First-principles data

gallium monoarsenide (GaAs), Pt_i, defect charge +1, electron spin 1/2, point symmetry ~C1 by r2SCAN on HSE06 geometries → total spin population on the As atoms 0.72 electrons, total spin population on the Ga atoms 0.12 electrons, total spin population on the Pt atoms 0.15 electrons